Task: estimate the RPBE result for ordered Sn0.5Si0.125Ge0.375O2 (Immm, #71) (remark: doubtful: it includes the strain energy of another functional's geometry).
Answer: excess enthalpy over a mechanical mixture of Cmmm SnGeO4 and Cmmm SnSiO4 2.824 meV/atom

Q: What does GGA-PBE give for ordered Sn0.5Si0.25Ge0.25O2 (Immm, #71) (remark: doubtful: it includes the strain energy of another functional's geometry)?
A: The excess enthalpy over a mechanical mixture of Cmmm SnGeO4 and Cmmm SnSiO4 is 3.140 meV/atom.